At the r2SCAN+D4 level, Bi1 Rh1 S1 (Pca2_1, No. 29) shows a formation energy of -0.49 eV/atom.
According to r2SCAN, Li3TmCuO4 (Pmm2) has a density of 5.42 g/cm³, an energy above competing phases of 86 meV/atom and a states at Fermi level of 0.08 per eV per atom.
At the r2SCAN+rVV10 level, Ba1 Ir1 (P6_3/mmc, No. 194) shows a volume of 29.7 Å³/atom.
At the r2SCAN level, Cl6 Cu1 Sc1 Tl2 (Fm-3m, No. 225) shows a formation energy of -1.57 eV/atom.